Simulation summary

Co3Ni8 [C2/m] by PBEsol+DMFT -> largest long-lived d-shell local moment in the paramagnetic state 1.165 μ_B, largest unscreened (instantaneous) d-shell local moment 1.716 μ_B, m*/m_band 2.418
α-TiAu, (110) in-plane biaxial strain of -3% by PBEsol+DMFT -> largest long-lived d-shell local moment in the paramagnetic state 0.126 μ_B, largest unscreened (instantaneous) d-shell local moment 1.657 μ_B, m*/m_band 1.146